Task: estimate the r²SCAN result for WV3C4 in Amm2.
Answer: ρ$_{calc}$ 6.822 g/cm3, mean nearest-neighbor separation 1.957 Å, unit-cell parameter a 3.206 Å, lattice parameter b 6.435 Å, unit cell dimension c 9.078 Å and avg. NN distance at the V site (4 neighbors) 1.956 Å

Q: What does r²SCAN give for CaCo$_2$Si$_2$ in I4/mmm (+3% strain along [110], no Poisson relaxation)?
A: The lowest zone-centre optic mode frequency (negative when imaginary) is 194.3 cm^-1.

Task: estimate the GGA-PBEsol result for ordered Cd$_{0.5}$Hg$_{0.25}$Zn$_{0.25}$Se in Amm2.
Answer: G$_{VRH}$ 16.96 GPa, VRH Young's modulus 46.05 GPa, Poisson's ratio from the Hill-averaged bulk and shear moduli 0.358, isotropic aggregate V$_P$ 3.498 km s⁻¹, aggregate shear-wave velocity V$_S$ 1.646 km s⁻¹ and Debye temperature from elastic constants 184.4 K

Task: estimate the DD-RSH-CAM result for BrGaSe in P2$_1$/m (constrained to the GaSeCl lattice).
Answer: calculated E$_g$ (direct) 3.917 eV

Q: What does LDA give for Ca3AlO in Pm-3m (-0.5% uniaxial strain along [110]) (remark: doubtful: the k-mesh, or the interpolation on it, may be too coarse)?
A: The average volume per atom is 21.4 Å³/atom.

Q: What does r²SCAN give for CsSbZn in R3m?
A: The average volume per atom is 38.0 Å³/atom.

Task: estimate the PET-OMat-S (machine-learned potential) result for TiV2MoO6 in R3 (+1.2% biaxial strain in the (11-20) plane).
Answer: average volume per atom 11.4 Å³/atom

Q: What does r²SCAN give for anticotunnite Li$_2$S ((100) in-plane biaxial strain of -1%)?
A: The static relative permittivity is 13.6.

Q: What does PET-MAD-S 1.6 (machine-learned potential) give for Cd$_2$MgN$_4$W in I-42m (remark: without LO-TO splitting)?
A: The highest-frequency Γ mode without LO–TO splitting is 846 cm^-1.

Q: What does PET-OMAD-S (machine-learned potential) give for Na$_2$RbSc$_3$Te$_6$ in Cm?
A: The bulk elastic modulus is 32 GPa.

Task: estimate the evGW0@r2SCAN result for Fe$_2$S$_4$Sr in I4/m (constrained to the BaFe$_2$S$_4$ lattice).
Answer: calculated VBM–CBM gap 3.36 eV

Task: estimate the vdW-DF-cx result for NbZr$_2$ in I4/mmm.
Answer: electronic density of states near the Fermi level (within about 0.2 eV) 1.656 states/eV per atom and average electron speed at the Fermi level 3.487 10⁵ m/s